Calculated properties

CdMg3Te4 (P-43m), Mg-site Ag (AgMg), an ordered alloy by DD-RSH-CAM (remark: this method missed its lab check on levels) → emission bandwidth at 300 K for electron capture by a center of charge 0 0.27 eV